Simulation summary

With HSE06-D3(BJ) on r2SCAN+rVV10 geometries, we obtain for one C atom on a free-standing h-BN sheet, one layer thick, with a Stone–Wales bond-rotation defect (landing site on approach from the upper side, the relaxed defect's two faces being inequivalent) (remark: bonds of the sheet break open; the atom heals the defect) a largest counter-aligned local moment, magnitude within its PAW sphere of 0.18 μB, a largest site-projected magnetic moment, absolute value within its PAW sphere of 0.32 μB and a computed occupied–unoccupied gap at the Brillouin-zone centre (72-atom periodic sheet) of 2.01 eV.
With HSE06-D3(BJ) on r2SCAN+rVV10 geometries, we obtain for a single He atom on free-standing monolayer 1H-MoSe2 with O substituting one Se in the top layer (transition-state structure for through-plane transport) a largest counter-aligned local moment, magnitude within its PAW sphere of 0.80 μB, a largest site-projected magnetic moment, absolute value within its PAW sphere of 0.82 μB and a computed occupied–unoccupied gap at the Brillouin-zone centre (81-atom periodic sheet) of 1.42 eV.